Simulation summary

Calculations on an isolated Ru adatom on 2 ML of pseudomorphic Mo on W(110) with transition-state theory on PBEsol with r²SCAN+rVV10's prefactor (remark: not checked against measurements; the added element's arrangement is assumed) yield a surface-diffusion hop rate per path, lowest-barrier direction, 25 °C of 0.35 s⁻¹, a surface-diffusion hop rate per path, lowest-barrier direction, 100 °C of 130 s⁻¹, a surface-diffusion hop rate per path, lowest-barrier direction, 250 °C of 100000 s⁻¹ and a surface-diffusion hop rate per path, lowest-barrier direction, 400 °C of 4.3e+06 s⁻¹.

With transition-state theory on PBEsol, we obtain for a single Mo adatom on Ru(0001) with Ga in a quarter of its top layer (remark: not checked against measurements; the added element's arrangement is assumed) a surface-diffusion hop rate per path, lowest-barrier direction, 25 °C of 2.9e-09 s⁻¹, a surface-diffusion hop rate per path, lowest-barrier direction, 100 °C of 4.9e-05 s⁻¹, a surface-diffusion hop rate per path, lowest-barrier direction, 250 °C of 3.3 s⁻¹ and a surface-diffusion hop rate per path, lowest-barrier direction, 400 °C of 1500 s⁻¹.

Calculations on a single Au adatom on Ta(110) with transition-state theory on r²SCAN+rVV10 (remark: this method missed its lab check on barriers) yield a surface-diffusion hop rate per path, lowest-barrier direction, 25 °C of 79000 s⁻¹, a surface-diffusion hop rate per path, lowest-barrier direction, 100 °C of 2e+06 s⁻¹, a surface-diffusion hop rate per path, lowest-barrier direction, 250 °C of 8.1e+07 s⁻¹ and a surface-diffusion hop rate per path, lowest-barrier direction, 400 °C of 6.3e+08 s⁻¹.

With transition-state theory on RPBE with r²SCAN+rVV10's prefactor, we obtain for an individual Bi atom on the (111) surface of Cu (remark: the same calculation in r2SCAN+rVV10 missed its lab check on barriers; only a scale, as the barrier is under 3 kT) a surface-diffusion hop rate per path, lowest-barrier direction, 25 °C of 2.6e+11 s⁻¹, a surface-diffusion hop rate per path, lowest-barrier direction, 100 °C of 3.4e+11 s⁻¹, a surface-diffusion hop rate per path, lowest-barrier direction, 250 °C of 4.6e+11 s⁻¹ and a surface-diffusion hop rate per path, lowest-barrier direction, 400 °C of 5.5e+11 s⁻¹.